Formula & Symmetry & Method & Remark & Hole effective mass mh* harmonically averaged over directions [m_e] \\
\hline
RbBeI3 & C2/m & r2SCAN & doubtful & 1.774 \\